First-principles data

SnGe2N4 (P2_1/m, No. 11) by GGA-PBEsol (remark: doubtful) => E_f 0.0 eV/atom